First-principles data

[rev-vdW-DF2] BN/Ga2Se3 heterobilayer with polar α-In2Se3-type Ga2Se3, √7×√7 on √3×√3 cells, rotated by 11°, the polar layer strained to fit, as the polar layer's dipole switches from away from BN to toward it (remark: not checked against measurements; sensitive to the choice of valence shells): change in energy = 0.49 meV/Å²